DFT results

compound; theory; net magnetization [μB per atom]
CsGaSe₂-mC16; HSEsol; 0.0